Task: estimate the scalar-relativistic Hartree-Fock result for the isolated neutral Lu–Hf diatomic system (lowest electronic state found, head-on collision, vs. center-of-mass energy) (remark: not checked against measurements; lacks spin-orbit coupling, which matters here).
Answer: distance of closest approach (at 1 eV) 2.292 Å, distance of closest approach (at 3 eV) 2.093 Å, distance of closest approach (at 10 eV) 1.779 Å, distance of closest approach (at 30 eV) 1.495 Å and distance of closest approach (at 100 eV) 1.206 Å

Task: estimate the PBEsol result for randomly distributed substitutional O on C sites in tungsten monocarbide (P-6m2, no. 187) (C-site fraction 24%, overall site fraction 11.8/100).
Answer: density 15.7 g/cm³ and volume change from the perfect crystal with as many sites (uncertain by 0.5 points or more) 1.0 %

Task: estimate the r2SCAN result for an O atom (bonded to 3 In and 1 Zn; 2.69 Å from the defect) at an O vacancy (charge 0; the missing O was bonded to 3 In and 1 Ga; nearest metals In at 1.7 Å, Ga at 1.8 Å, In at 2.4 Å, In at 2.6 Å and Zn at 3.3 Å) in low-density a-InGaZnO4 (ρ = 5.53 g/cm³) (remark: not checked against measurements; a learned potential made the glass; with the core hole its sign may differ).
Answer: initial-state O 1s binding-energy shift (relative to its element's mean in the defect-free film) 0.12 eV and initial-state O 1s binding-energy shift (relative to the same atom without the defect) 0.15 eV

Task: estimate the scalar-relativistic Hartree-Fock result for the isolated neutral N–Te diatomic system (lowest electronic state found, head-on collision, vs. center-of-mass energy) (remark: not checked against measurements).
Answer: distance of closest approach (at 1000 eV) 0.4567 Å and distance of closest approach (at 3000 eV) 0.2911 Å

Task: estimate the r2SCAN + T-matrix and Boltzmann transport result for Be(C) in zinc blende carborundum (uncharged, 2 unpaired e⁻) (remark: this method missed its lab check; leaves out scattering by the defect's spin or reorientation; may not be converged in the phonon mesh).
Answer: lattice thermal conductivity at 300 K (1e17 defects/cm³) 502 W/(m K), lattice thermal conductivity at 300 K (1e18 defects/cm³) 476 W/(m K), lattice thermal conductivity at 300 K (1e19 defects/cm³) 358 W/(m K) and lattice thermal conductivity at 300 K (1e20 defects/cm³) 175 W/(m K)

Q: What does B2GP-PLYP-D3(BJ)//ωB97X-D3(BJ) give for the gas-phase ion-pair formation e⁻ + CHFCl2 → CFCl2⁺ + H⁻ + e⁻ (remark: not checked against measurements)?
A: The thermochemical threshold energy at 0 K is 11.70 eV.

Q: What does ωB97M-V//ωB97X-D3(BJ) give for the gas-phase dissociation Co(MeCp)⁻ → Co + MeCp⁻ (remark: not checked against measurements; unsure, as CCSD(T) disagrees)?
A: The dissociation energy at 0 K is 1.96 eV.

Q: What does LDA give for CaTiO3 (perovskite) with vacancy concentrations of 1/8 V_Ti and 2/8 V_O per formula unit (stress-free P1 cell, most stable ordering found, pseudocubic frame with a ≤ b ≤ c) (remark: the same calculation in PBEsol on the r2SCAN+rVV10 structure missed its lab check)?
A: The optical permittivity along a is 5.38, the optical permittivity along b is 5.44 and the optical permittivity along c is 5.40.

Task: estimate the r2SCAN ΔSCF on r2SCAN+rVV10 geometries result for an N atom (bonded to 2 C and Al; accepting an H bond from O) of intact adsorbed Al(NMe2)3 on a-SiO2 functionalized with OH at 4.1 groups/nm² (adsorbate coverage of 0.69 per nm²) (remark: its lab check passed, but had no case like this; one small patch, and a learned potential made the glass; the surface is metastable, as it has a lower form; at best metastable, as a reacted form is lower).
Answer: core-level N 1s binding energy (from the vacuum level of the adsorbate-free surface, calibrated to one measured line) 404.01 eV

Task: estimate the rev-vdW-DF2 on r2SCAN+rVV10 geometries result for the reaction Si-N + HBr → Si-Br + H-N of one molecule with one Si-N bond in amorphous Si36N22C28H54 (SiCN:H, [H] = 39 at.%) (one representative bond, length 1.77 Å, reacting Si center with 3 N and 1 C neighbors, departing N with 3 Si at 118° and 122° relative to the bond) (remark: barely checked against measurements; the glass is a bond-switching model; probably about 0.2 eV too low, to judge by coupled cluster on molecules; the highest of 2 saddles).
Answer: transition-state energy (relative to the free gas and the empty glass) 0.10 eV

Task: estimate the r2SCAN ΔSCF on r2SCAN+rVV10 geometries result for a surface Cu atom (bonded to 9 Cu, and to Ge of the adsorbate; 0.1 Å below the adsorbate-free surface's top heavy atom) beside reacted GeBr4 (split into Br2Ge (on Cu) and 2 × Br (on Cu)) on clean Cu(111) (adsorbate coverage of 1.14 per nm²) (remark: its lab check passed, but had no case like this; other products may be lower).
Answer: core-level Cu 2p3/2 binding energy (from the Fermi level, calibrated to one measured line) 933.12 eV, core-level Cu 2p3/2 binding-energy shift (relative to the substrate's own line) 0.32 eV, initial-state part of the Cu 2p3/2 shift (relative to the substrate's own line) 0.42 eV and final-state (screening) part of the Cu 2p3/2 shift (relative to the substrate's own line) -0.10 eV

Q: What does r2SCAN+rVV10 give for Ge(Hf) in 1T-hafnium(IV) sulfide?
A: The Bader charge of the Ge atom (defect charge +2) is 1.42 e, the Bader charge of the Ge atom (defect charge 0) is 1.44 e, the Bader charge of the Ge atom (defect charge -1) is 1.23 e and the Bader charge of the Ge atom (defect charge -2) is 1.00 e.

Q: What does optB88-vdW//rev-vdW-DF2 give for the reaction HI* → H* + I* on Si-terminated HfSi(210) (axes b < c < a) (remark: not checked against measurements)?
A: The reaction energy (each species adsorbed separately) is -1.35 eV.

Q: What does ωB97X-D3(BJ) give for gaseous Al(SiH2CH3)(CH3)Cl?
A: The dipole moment is 1.30 D.

Q: What does r2SCAN+rVV10 with PBEsol's Born charges and ε∞ give for NaNbO3 (perovskite) (stress-free, space group Cc, pseudocubic axes a ≤ b ≤ c, single domain at 0 K and fixed strain) (remark: this method missed its lab check; functionals give different space groups; the cell is polar, so this may be a frozen ferroelectric's response)?
A: The permittivity between fields of ±1 MV/cm (along a) is 42.8, the polarization induced by 1 MV/cm (along a, in the stiffer sense) is 3.38 μC/cm², the energy density stored at 1 MV/cm (along a, in the stiffer sense) is 1.58 J/cm³, the polarization induced by 1 MV/cm (along a, in the softer sense) is 4.01 μC/cm² and the energy density stored at 1 MV/cm (along a, in the softer sense) is 2.21 J/cm³.

Q: What does PBEsol give for Ta_4 cluster on an h-BN monolayer (lowest-energy geometry found, no chemical reaction with the support) (remark: the same calculation in r2SCAN+rVV10 missed its lab check)?
A: The binding energy per atom against isolated adatoms (positive if bound) is 4.35 eV, the energy to detach one atom as an isolated adatom is 4.86 eV, the energy per atom relative to the bulk metal is 3.63 eV, the binding energy per atom against free atoms (positive if bound) is 5.31 eV and the energy to split into adsorbed clusters of 2 and 2 atoms is 7.05 eV.